Calculated properties

- 4H-carborundum, titanium substituting for carbon, 4H, Ti on the C(h) site, off-center (interstitial–vacancy-like), q = +1, 1 unpaired electron, 1×10²⁰ cm⁻³, no free-carrier scattering, direction-averaged: HSE06 (partly with r2SCAN force constants) + T-matrix and Boltzmann transport (remark: the same calculation in r2SCAN missed its lab check on dopants that give free carriers; the defect's scattering is probably a little low; leaves out scattering by the defect's spin or reorientation; from a small supercell, whose images affect the defect strongly) lattice thermal conductivity at 300 K (with only the defect's force-constant change) 194 W/(m K)